Compound	Space group	Case	Functional	Remark	Result
Ru$_{3}$WZr$_{2}$Si$_{3}$	Amm2, orthorhombic	-	LDA	-	DOS within ~0.2 eV of E$_{F}$ 0.573 states/eV per atom
NbCo4Ge3	I4/mmm	-	optB86b-vdW+SOC	-	DOS within ~0.2 eV of E$_{F}$ 0.769 states/eV per atom; maximum site-projected spin moment 0.568 μB; largest absolute orbital contribution to an atom's magnetic moment 0.020 μB
Ge3Se4	C2/m	-	HSE06	-	DOS within ~0.2 eV of E$_{F}$ 0.294 states/eV per atom
CoFeSi	P3m1, trigonal	+1% biaxial strain in the (11-20) plane	MGGAC	-	DOS within ~0.2 eV of E$_{F}$ 0.272 states/eV per atom; electron spin polarization in an energy window around E$_{F}$ 65.34 %; maximum site-projected spin moment 2.930 μB
CoY	P6$_{3}$/mmc, hexagonal	-	rev-vdW-DF2+SOC	-	DOS within ~0.2 eV of E$_{F}$ 0.681 states/eV per atom; maximum site-projected spin moment 0.784 μB; largest absolute orbital contribution to an atom's magnetic moment 0.025 μB
Fe$_{4}$Hf$_{5}$Ge	P4/mmm, tetragonal	-	r2SCAN	doubtful: a missing or small moment may come from starting with too little spin, or none	DOS within ~0.2 eV of E$_{F}$ 0.376 states/eV per atom
hafnium nitride	P6$_{3}$/mmc, hexagonal	-2.25% uniaxial strain along [0001]	HISS	-	DOS within ~0.2 eV of E$_{F}$ 0.176 states/eV per atom; strain energy per atom 11.24 meV per atom; applied uniaxial stress (σ > 0 for tension) -14.28 GPa
IrAg	Pm-3m	-	PBEsol	-	DOS within ~0.2 eV of E$_{F}$ 1.678 states/eV per atom; mean Fermi speed 3.431 10⁵ m/s